| crystal | case | method | remark | thermochemical threshold energy at 0 K [eV] |
|---|---|---|---|---|
| dissociative (e,2e) ionization of gas-phase FeBr2(CO)2 to CO⁺ and neutral FeBr2(CO) | - | r²SCAN-D4//ωB97X-D3(BJ) | not checked against measurements | 14.67 |
| I⁻ production by DEA to gas-phase CCl3I with CCl3 as the neutral fragment | - | CCSD(T)//ωB97X-D3(BJ) | not checked against measurements | -1.31 |
| gas-phase dissociative electron attachment e⁻ + NEt3 → CH3CH2N(CH2CH2)CH2CH3 + H⁻ | parent molecule: triethylamine | CCSD(T)//ωB97X-D3(BJ) | not checked against measurements | 3.56 |
| gas-phase dissociative ionization e⁻ + Ti(iPr)Cl3 → Ti(iPr)Cl2⁺ + Cl + 2 e⁻ | - | r²SCAN-D4//ωB97X-D3(BJ) | not checked against measurements | 11.72 |
| the gas-phase dissociative electron attachment e⁻ + AlMe2(OiPr) → AlMe(OiPr)⁻ + CH3 | - | CCSD(T)//ωB97X-D3(BJ) | not checked against measurements | 2.32 |
| dissociative (e,2e) ionization of gas-phase Co(CO)2(NO)(NH3) to NH3⁺ and neutral Co(CO)2(NO) | - | r²SCAN-D4//ωB97X-D3(BJ) | not checked against measurements | 11.05 |
| gas-phase dissociative electron attachment e⁻ + Hguan → CH3CHNC(N(CH3)2)NHCH(CH3)2 + CH3⁻ | parent molecule: N,N'-diisopropyl-N'',N''-dimethylguanidine | PBE0-D3(BJ)//ωB97X-D3(BJ) | not checked against measurements | 3.13 |
| gas-phase dissociative ionization e⁻ + FeCp(CO)2 → Fe(CO)2⁺ + Cp + 2 e⁻ | - | B2GP-PLYP-D3(BJ)//ωB97X-D3(BJ) | not checked against measurements; spin-contaminated | 10.82 |
| the gas-phase dissociative electron attachment e⁻ + SiMe3(NMe2) → SiMe3⁻ + NMe2 | - | ωB97M-V//ωB97X-D3(BJ) | not checked against measurements | 3.21 |
| the gas-phase dissociative electron attachment e⁻ + SiBrI2 → SiBrI⁻ + I | - | PBE0-D3(BJ)//ωB97X-D3(BJ) | not checked against measurements | 0.01 |
| the gas-phase dissociative electron attachment e⁻ + Si(vinyl)2 → Si(vinyl)⁻ + C2H3 | - | CCSD(T)//ωB97X-D3(BJ) | not checked against measurements | 2.52 |
| gas-phase dissociative electron attachment e⁻ + Nb(NtBu)Br2 → Nb(NtBu)Br⁻ + Br | - | B2GP-PLYP-D3(BJ)//ωB97X-D3(BJ) | not checked against measurements | 3.07 |